[DFT-PBEsol] tetragonal Hf₂Au₃ (P4/nmm), (101) face, t_film = 10.2 Å: surface energy = 2.1 J/m2
[vdW-DF3-opt2] Sc5S6 (C2/m), (010) surface, 16.3 Å film (remark: doubtful: it includes the strain energy of another functional's geometry): surface energy = 1.7 J/m2